First-principles data

(101)-oriented α-cristobalite SiO2 with surface concentrations of 2.4 × 10¹⁴ OSi(CH3)3/cm² and 2.4 × 10¹⁴ OH/cm², N atom (in N2O; bonded to N and O) of reacted N2O (turned into CH3N2O (with CH3 from the slab, on Si)), coverage 0.61 per nm² by r2SCAN+rVV10 (remark: one of several forms of this termination; other products may be lower) => bond distance R(N–N) 1.23 Å, nitrogen–oxygen bond length 1.39 Å, z − z(top heavy atom of the adsorbate-free surface) 0.2 Å
Si3N4 (amorphous, 4.3 NH2 + 4.3 NH per nm²), surface N atom (bonded to N of the adsorbate; 0.9 Å above the adsorbate-free surface's top heavy atom) beside reacted NF3 (split into N2 (with N from the slab, with no bond to the surface), 2 × F (on Si) and HF (with H from the slab, with no bond to the surface)), coverage 0.86 per nm² by r2SCAN+rVV10 (remark: one small patch, and a learned potential made the glass; the surface is metastable, as it has a lower form; other products may be lower) => N–N_ads bond length 1.09 Å
bare monoclinic HfO2(-111), N atom (bonded to N) of intact adsorbed N2O, coverage 0.76 per nm² by r2SCAN+rVV10 => bond distance R(N–N) 1.12 Å, z − z(top heavy atom of the adsorbate-free surface) 2.5 Å
hexagonal gallium nitride, N_Ga, charge +2, Cs symmetry by HSE06 at r2SCAN's lattice => nitrogen–nitrogen bond distance (shortest in the defect centre) 1.284 Å
distorted, bare (100) slab of cubic TaN, N atom (in N2; bonded to N, and to Ta of the surface) of reacted N2O (split into N2 (on Ta) and O (on Ta)), coverage 0.65 per nm² by r2SCAN+rVV10 (remark: the thin slab distorts; the surface is metastable, as it has a lower form; other products may be lower) => bond distance R(N–N) 1.11 Å, N–Ta bond length to the surface 2.12 Å, z − z(top heavy atom of the adsorbate-free surface) 1.5 Å
bare Mo(110) surface, N atom (bonded to N, and to 3 Mo of the surface) of intact adsorbed N2O, coverage 0.89 per nm² by r2SCAN+rVV10 (remark: at best metastable, as a reacted form is lower) => bond distance R(N–N) 1.37 Å, distance from N to the nearest surface Mo atom 2.08 Å, distance from N to the farthest surface Mo atom bonded to it 2.26 Å, z − z(top heavy atom of the adsorbate-free surface) 1.3 Å
bare Ru(0001) surface, N atom (bonded to N) of intact adsorbed N2, coverage 0.99 per nm² by r2SCAN+rVV10 => bond distance R(N–N) 1.11 Å, z − z(top heavy atom of the adsorbate-free surface) 3.2 Å